r2SCAN predicts that chalcopyrite copper aluminum ditelluride (temperature: 900, carriers: electrons, doping: 19) has a 1/τ_POP (electrons, pure crystal, 900 K) of 72.1 per ps, a deformation potential Ξ of the conduction band of 5.4 eV, a clamped-ion permittivity ε∞ used for AMSET transport calculations of 8.6, a DC dielectric constant specified in the AMSET settings of 10.1, an effective polar phonon frequency in energy units of 35 meV and a longitudinal elastic stiffness given to AMSET of 92 GPa.